Crystal; Symmetry; Method; Volume [Å³/atom]
Ba2CaIr4; Immm; r2SCAN; 27.3
Y2Ti3MoO12; P21/c; r2SCAN; 11.4